First-principles data

formula; system; theory; remark; result
pristine Ru(0001); "C atom (in C8H20N2Si; bonded to N and 3 C; C-N 1.51 Å, C-C 1.52 to 1.53 Å) of reacted SiH2(NHtBu)2 (split into C8H21N2Si (on Ru) and H (on Ru)), adsorbed at a surface density of 0.63 × 10¹⁴ per cm²"; r²SCAN ΔSCF on r²SCAN+rVV10 geometries; "not checked against measurements; other products may be lower"; "core-level C 1s binding-energy shift (relative to C bonded to N and 3 C in gaseous SiH2(NHtBu)2, after adding the adsorbate-free surface's work function) -0.33 eV; initial-state part of the C 1s shift (relative to C bonded to N and 3 C in gaseous SiH2(NHtBu)2, after adding the adsorbate-free surface's work function) 1.67 eV; final-state (screening) part of the C 1s shift (relative to C bonded to N and 3 C in gaseous SiH2(NHtBu)2, after adding the adsorbate-free surface's work function) -2.00 eV"
transformation of H3PO4 + Al(OH)2(SbH2)(H2O) into P(O)(OH)2(OAl(OH)2(H2O)) + SbH3 with H2O as the solvent; 1 mol dm⁻³ in pure water, undissociated forms, no explicit solvent; PBE0-D3(BJ)/SMD//B3LYP-D4; checked against only a few measurements; change in Gibbs energy on reaction at 25 °C -113.1 kJ/mol
thermal atomic layer deposition of Ir on Ir(111) from Ir(acac)(CO)2 and N2O, with the metal precursor dosed first; doses: 10 Pa for 2 s then 100 Pa for 10 s, with 5 s purges, acac: acetylacetonate; a mean-field microkinetic model on rev-vdW-DF2 (worse than guessing on published processes); "this model missed its lab check; the model has no sink for the precursor's carbon, so any that stays limits growth; rests on which adsorbates are assumed to crowd each other; the precursor may go on decomposing, so the real window may end far lower; the film may be impure"; lowest deposition temperature within the ALD window, scanned from 50 to 400 °C 250 °C
fluorine-terminated m-ZrO2(-111) with a F surface density of 18.0 nm⁻²; reaction ZrH* + F* + H2(g) → ZrH2* + HF(g) at a top Zr atom (originally bonded to already come out onto the surface, 6.4 Å from its site, and has 6 F), surface: rebuilt, cell area: 1.33 nm²; ωB97M-V//r²SCAN+rVV10; "not checked against measurements; includes a rearrangement of the surface; the surface has many rebuilt forms, and lower ones may exist; the surface is metastable, as it has a lower form"; ΔE_rxn for the ligand-uptake step 1.88 eV
amorphous In-Ga-Zn-O (In:Ga:Zn = 1:2:1); "Ga atom (neighbours O at 1.88, 1.92, 1.96, 1.97 and 1.98 Å; nearest metal Ga at 2.87 Å; 4.31 Å from the defect) at an O vacancy (charge +1; the missing O was bonded to 3 In; nearest metals In at 2.0 Å, In at 2.2 Å, In at 2.8 Å, Ga at 3.3 Å and Ga at 3.9 Å)"; HSE06 on r²SCAN geometries; "not checked against measurements; a learned potential made the glass; this method's Ga and In couplings were 30 to 70% too small in two measured radicals; the isotropic part lacks core polarization; this form is never the stable one in HSE06"; "⁶⁹Ga Fermi-contact hyperfine constant 73.1 MHz; principal ⁶⁹Ga hyperfine coupling constant of smallest magnitude 71.6 MHz; principal ⁶⁹Ga hyperfine coupling constant of intermediate magnitude 72.4 MHz; largest-magnitude ⁶⁹Ga A-tensor principal component 75.4 MHz"
(2×1) Si(001) with H termination everywhere else; band of the umbrella of CH3 bonded to Ge (one mode per cell) at the reacting site after the step SiH3CH3(g) → SiH3* + CH3* (at the two atoms of one dimer (bare Ge and bare Ge)), supercell cross-section 2.4 nm²; rev-vdW-DF2; the product may have lower forms; vibrational frequency in the harmonic approximation 1199 cm-1
amorphous HfO2 film on amorphous Al2O3; "O atom (bonded to 1 Al at 1.78 Å and 3 Hf at 2.02 to 2.76 Å; 2.2 Å from the defect's centre; 0.5 Å into the amorphous HfO2 from the interface) at an O vacancy (charge 0; 1.7 Å into the amorphous HfO2 from the interface) in a stack"; r²SCAN ΔSCF on HSE06 geometries; "atoms' shifts narrowly missed their lab check; one small model of the interface"; ΔE_B(O 1s) relative to the same atom in the defect-free system 0.02 eV
gas-phase reaction Al(acac)I2 → Al(CH3C(O)CHC(CH2)O)I2 + H; acac: acetylacetonate; PBE0-D3(BJ); not checked against measurements; "molar enthalpy of reaction at 298 K 376.9 kJ/mol; ΔS_rxn (298 K, 1 bar) 117 J/(mol K)"
amorphous Al2O3 with 7.2 OH/nm²; "reaction [C6H5N]H* + Mo(NtBu)2(NMe2)2 → [C6H5N]Mo(NtBu)2(NMe2)* + HNMe2 (Mo(NtBu)2(NMe2)2 = bis(tert-butylimido)bis(dimethylamido)molybdenum) at a full inhibitor layer of aniline (bound by aniline + OH* → C6H6N* + H2O; 4.5 per nm²), less one molecule per cell,, 1.11 nm² periodic slab, gas held at 10 Pa"; transition-state theory on rev-vdW-DF2//r²SCAN+rVV10; "not checked against measurements; crowded by its periodic images; one patch of a glass that a learned potential made; the slab has a lower form; with estimated vibrations"; "Arrhenius activation energy of the surface reaction starting from the adsorbed state at 250 °C 2.86 eV; log10 of the rate constant from the adsorbed state in s⁻¹ at 250 °C -17.4"
O-deficient, N-doped tetragonal ZrO2 (P42/nmc) with 3.12% N on anion sites and 1.56% compensating vacancies on O sites; lattice-matched to the (001) plane of the polar phase at 0% biaxial strain, in its own lowest-energy orientation, Zr32O61N2 supercell; r2SCAN meta-GGA; not checked against measurements; "pseudocubic lattice parameter, shortest axis 5.075 Å; intermediate pseudocubic lattice constant 5.094 Å; longest pseudocubic lattice parameter 5.281 Å"
gas-phase reaction Ir(allyl)(cod) + NH3 → Ir(NH2)(cod) + propene; cod: 1,5-cyclooctadiene; PBE0-D3(BJ); -; "transition-state imaginary wavenumber (magnitude) 966 cm-1; N-H distance of the breaking bond at the TS 1.448 Å; Ir-C distance of the breaking bond at the TS 3.432 Å; d_TS(C-H), forming bond 1.275 Å; d_TS(Ir-N), forming bond 2.049 Å"
vacuum-separated HfO2 (001) slab containing 2 cation planes and constructed from the non-centrosymmetric orthorhombic structure (space group Pca2_1); polar axis ∥ c, 2 (O → 2 F)/26 Å² on each face, +/− faces defined by as-cut P; r²SCAN on r²SCAN+rVV10 geometries; not checked against measurements; relative energy of the parent bulk polymorph, referenced to bulk monoclinic P21/c 61.7 meV per cation